{"compound": "La2InGa2", "space_group": "C2/m", "method": "r2SCAN", "net spin moment [μ_B/atom]": 0.00}
{"compound": "Zn2CrV3O8", "space_group": "R-3", "method": "r²SCAN+U shifted to the HSE06 gap", "refractive index in the long-wavelength limit": 2.13, "high-frequency dielectric constant": 4.53, "real part of the complex refractive index at 589 nm": 2.23, "long-wavelength birefringence": 0.076, "optical birefringence at 589 nm": 0.136, "Abbe number V_d": 11}
{"compound": "FeRh3Sb8", "space_group": "P2/m", "method": "r2SCAN", "formation energy [eV atom⁻¹]": -0.34}
{"compound": "IrSc2O6", "space_group": "P42/mnm", "method": "r2SCAN", "electron effective mass m* [m_e]": 2.00}
{"compound": "Sc6P5Se", "space_group": "C2/m", "method": "r2SCAN", "DOS at the Fermi level [per eV per atom]": 0.17}
{"compound": "VBe2CsCl8", "space_group": "R-3", "method": "r²SCAN+U+rVV10 shifted to the HSE06 gap", "refractive index in the long-wavelength limit": 1.82, "high-frequency dielectric constant": 3.30, "real part of the complex refractive index at 589 nm": 1.87, "long-wavelength birefringence": 0.001, "optical birefringence at 589 nm": 0.004, "Abbe number V_d": 15}
{"compound": "LaSc4Ga5", "space_group": "P4/mmm", "method": "r2SCAN", "number of electrons in occupied 4s states per Ga atom": 1.2, "Ga 4s-band center vs. E_F (occupied states) [eV]": -6.54, "number of electrons in occupied 4p states per Ga atom": 2.3, "Ga 4p-band center vs. E_F (occupied states) [eV]": -2.47}
{"compound": "PtF5", "space_group": "C2/c", "method": "r²SCAN+rVV10", "⟨V_Bader⟩(Pt) [Å^3]": 11.2, "⟨V_Bader⟩(F) [Å^3]": 12.7}
{"compound": "CoCuAs2O7", "space_group": "P1", "method": "r²SCAN+U shifted to the HSE06 gap", "refractive index in the long-wavelength limit": 1.90, "high-frequency dielectric constant": 3.60, "real part of the complex refractive index at 589 nm": 1.97, "long-wavelength birefringence": 0.103, "optical birefringence at 589 nm": 0.138, "direct absorption edge (α = 1 μm⁻¹) [eV]": 2.73}
{"compound": "V3Cr2Li5O10", "space_group": "P-1", "method": "HSE06", "maximum absolute local magnetic moment on Cr (atomic-sphere integration) [μ_B]": 2.38, "maximum absolute local magnetic moment on V (atomic-sphere integration) [μ_B]": 1.51}
{"compound": "Mg3Ru2PtSn3", "space_group": "P-62m", "method": "r2SCAN", "⟨V_Bader⟩(Mg) [Å^3]": 5.6, "⟨V_Bader⟩(Ru) [Å^3]": 23.2, "⟨V_Bader⟩(Pt) [Å^3]": 29.0, "⟨V_Bader⟩(Sn) [Å^3]": 22.4}
{"compound": "Ir4ScB4", "space_group": "P42/nmc", "method": "r2SCAN", "⟨V_Bader⟩(Sc) [Å^3]": 10.4, "⟨V_Bader⟩(Ir) [Å^3]": 16.6, "⟨V_Bader⟩(B) [Å^3]": 6.9}